clean Co(0001) vs. amorphous SiO₂ with 4.1 OH/nm², initial uptake of tricarbonyl(trimethylenemethane)ruthenium after the inhibitor (dimethylamino)trimethylsilane (100 Pa; a layer with a one-molecule gap in each cell wherever it stays), precursor supplied at 10 Pa by transition-state theory on rev-vdW-DF2//r2SCAN+rVV10 (no better than guessing on published processes) (remark: this method missed its lab check on sticking probabilities; first steps on ideal surfaces, not a film's selectivity; one patch of a glass that a learned potential made; the limits are for a further step that takes 1 s or no time; the reference surface relaxed to a lower form; the slab has a lower form; this approach missed its lab check on selectivity; uptake on Co(0001) may be too high; uptake on SiO2 is rough) => lower limit of log10 of the uptake rate on Co(0001) over that on SiO2 (250 °C) 16.8, upper limit of log10 of the uptake rate on Co(0001) over that on SiO2 (250 °C) 19.3